## La$_3$Mn$_2$N$_5$ (Immm, No. 71)
r2SCAN results
D$_{calc}$: 6.78 g/cm^3
cohesive energy per atom: 5.41 eV atom⁻¹
total density of states (TDOS) at E$_F$: 0.18 per eV per atom

## Tl$_6$SCl$_4$ (P4/mnc, No. 128)
r²SCAN+rVV10 results
volume per atom: 28.8 Å^3/atom

## NaTlCl$_2$ (R$\bar{3}$m, No. 166)
r²SCAN+rVV10 results
enthalpy of formation: -1.65 eV atom⁻¹

## Li$_5$V$_3$O$_8$ (F222, No. 22)
r²SCAN+rVV10 results
volume per atom: 8.3 Å^3/atom